[ωB97M-V without VV10//ωB97X-D3(BJ)] gaseous Cr(CO)4(NH3), name: amminetetracarbonylchromium: dipole moment = 7.22 D
[r²SCAN with semicore states] a-InZnO (In:Zn = 1:3), Zn atom (bonded to 4 O at 1.96 to 2.05 Å), non-defective cell, melt-quench realization 6 (remark: such values missed their lab check; a learned potential made the glass): quadrupole coupling C_Q of ⁶⁷Zn = 15.7 MHz
[r²SCAN+rVV10] clean Si(111)-2×2 with adatoms, gain peak (mostly the Si-H stretch of SiH bonded to three Si) in the infrared difference spectrum (after less before, reacting groups only, field normal to the surface, 20 cm-1 line width) of the step SiH2Cl2(g) → SiHCl2* + H* (at an adatom and the nearest rest atom (bare Si and bare Si)), slab model with a cell area of 1.5 nm² (remark: the product may have lower forms): harmonic wavenumber = 2158 cm-1
[r²SCAN molecular dynamics] TiN(100) with each replaced N exchanged for 2 O, 5.6 per nm², starting from the bare surface, recoil ejection of Ti from the surface, kick along the outward normal to the Ti atom, which has 1 Ti-N and 4 Ti-O bonds to the surface and is outermost, 0.71 nm² cell at 0 K, one trajectory after a recoil of 14.67 eV: kinetic energy of the Ti along the normal (at 79.63 fs) = 1.64 eV, kinetic energy of the Ti along the normal (at 99.28 fs) = 1.30 eV, kinetic energy of the Ti along the normal (at 121.73 fs) = 1.12 eV
[DFT-r2SCAN] HfZrO4 in Pc, complex formed by an Y-for-Zr substitution and interstitial H, net magnetization 0 μB (q = 0), 1 μB (q = -1) (remark: one charge is never the lowest (negative U); one charge would lose its carrier to a band; such values missed their lab check): relaxation energy (charge 0, from the geometry of charge -1) = 1.17 eV, Huang Rhys factor (charge 0, from the geometry of charge -1) = 23, effective phonon energy (charge 0, along the 0/-1 configuration coordinate) = 46 meV, effective phonon energy (charge -1, along the 0/-1 configuration coordinate) = 40 meV
[HSE06 on r²SCAN geometries] In-Ga-Zn oxide (amorphous, 2:3:1 metal atomic ratio), In atom (bonded to 6 O; 2.94 Å from the defect) at an O vacancy with one H 4.2 Å away (charge -1; as H on metal; the missing O was bonded to 2 In and 2 Ga; the metals nearest to the vacant site are In at 1.6 Å, Zn at 1.8 Å, Ga at 1.9 Å, Ga at 3.1 Å and Ga at 3.6 Å) (remark: such values missed their lab check, which had only other elements; a learned potential made the glass; it may ionize in a larger cell; metals trap two of the electrons, and in HSE06 such forms are almost never as stable as charge +1): quadrupole coupling C_Q of ¹¹⁵In = 153 MHz
[DFT (LDA)] polar orthorhombic (Pca21) HfO2 with Er on 6.25% of the cation sites and compensating vacancies on 1.56% of the O sites, clamped to the polar phase's (001) plane at 0% biaxial strain, in its own lowest orientation, one quasi-random Hf30Er2O63 cell (remark: not checked against measurements): energy relative to the polar Pca21 film = 0.0 meV per formula unit
[harmonic transition-state theory on rev-vdW-DF2] the reaction Rh(CH2CHCH2)(CO)2* → Rh(CH2CHCH)(CO)2* + H* on Si-terminated MnP-type RhSi(011) (axes b < a < c) precovered with 3.8 CH2CHCH2 per nm², 1.58 nm² cell (remark: this method missed its lab check on clean surfaces' barriers; the layer has a lower arrangement that the search missed; the barrier may be far too high, as the path may not begin at the reactant's lowest pose; the barrier may be too low, as DFT didn't follow the whole path; any barrier to entering the layer is left out; may be too fast, as any rise to the separated fragments isn't counted): log10 of the reaction probability per collision from the gas (300 °C, if the layer doesn't block it) = -2.5
[DFT-r2SCAN] OsAl in Pm-3m, self-supporting film (orientation (111), thickness 0.43 nm), 5 atomic planes, both outermost planes Al, [1-21] transport at 300 K (remark: not checked against measurements; magnetic here, unlike the bulk, perhaps spuriously; functionals differ widely on its moments): ballistic conductance per width = 5.20 G₀/nm, ballistic conductance per cross-sectional area = 0.932 ×10¹⁵ S/m², ratio to the bulk's ballistic conductance per area = 0.683, ratio to the bulk's conductivity (at the same constant relaxation time) = 0.435, share of the ballistic conductance in the majority spin channel = 45 %
[RPBE on r²SCAN geometries] amorphous Ru46W28N26 with one Ru atom replaced by Y, averaged over sites (remark: not checked against measurements; a learned potential made the glass; the glass settled further at some sites; only 1 site gave a value; sites were chosen for an easy hop of the host's atom): barrier to hop into a neighbouring Ru vacancy = 0.36 eV
[optB86b-vdW on r²SCAN geometries] Mo2N in I41/amd, interstitial Cr (remark: not checked against measurements; the host's order may not be its lowest; the perfect host can distort, which makes this less sure): solution energy (against bulk Cr) = 4.40 eV
[RPBE] h-BN in P63/mmc, complex formed by an O-for-N substitution and a Si-for-B substitution, at the measured lattice, charge -2, C1 symmetry, atom: the defect's O, with 2 B as neighbours: single-atom (Einstein) wavenumber (stiffest axis, with all other atoms held) = 847 cm-1
[r²SCAN ΔSCF on r²SCAN+rVV10 geometries] uncovered (110) face of tungsten, surface W atom (bonded to H and 10 W, and to 2 C of the adsorbate; 0.1 Å above the adsorbate-free surface's top heavy atom) beside the adsorbed product of the step Et* → CH2=CH2* + H* (earlier: Et is adsorbed alone), 0.88 nm⁻² coverage (remark: its lab check passed, but had no case like this; the product may have lower forms): core-level W 4f7/2 binding energy (from the Fermi level, calibrated to one measured line) = 31.39 eV, core-level W 4f7/2 binding-energy shift (relative to the substrate's own line) = 0.00 eV, initial-state part of the W 4f7/2 shift (relative to the substrate's own line) = 0.13 eV, final-state (screening) part of the W 4f7/2 shift (relative to the substrate's own line) = -0.13 eV
[harmonic transition-state theory on optB88-vdW//rev-vdW-DF2] reaction Hf(CH3O)(MeCp)2N* + H* → Hf(MeCp)2N* + CH3OH* on Hf/N-terminated HfN(100) (remark: the same calculation in rev-vdW-DF2 missed its lab check on barriers; a much lower path may exist): log10 of the forward rate constant in s⁻¹ (200 °C, per site at unit coverages) = -18.1, log10 of the forward rate constant in s⁻¹ (300 °C, per site at unit coverages) = -12.7, log10 of the forward rate constant in s⁻¹ (400 °C, per site at unit coverages) = -8.9
[ωB97X-D3(BJ)] protonolysis reaction Al(CH3)2Cl + CH3C(O)OH → Al(CH3C(O)O)(CH3)Cl + CH4 in the gas phase: activation entropy at 298 K and 1 bar (from separated reactants, singlet path) = -189.7 J/(mol K), zero-point contribution to the activation enthalpy (from separated reactants, singlet path) = -3.2 kJ/mol
[r²SCAN+rVV10 + harmonic transition-state theory on rescaled r²SCAN geometries and vibrations] NiAl in Pm-3m, I migration by the interstitial mechanism, at rest I takes a site of Al and pushes that atom out, under 1 bar each of HI and H2, as if the solution stayed dilute and no compound formed (remark: not checked against measurements; the lowest interstitial has a host atom off its site, which may take a high barrier to reach; the small cell strains the interstitial, raising its energy; the small cell strains the saddle, raising its energy; one saddle of the network is mostly a move of host atoms, with an assumed prefactor; reaching this path from the most stable site may cost more): log10 of the permeability in atoms/(m s) (100 °C) = -126.1, log10 of the permeability in atoms/(m s) (400 °C) = -62.3, log10 of the permeability in atoms/(m s) (800 °C) = -32.6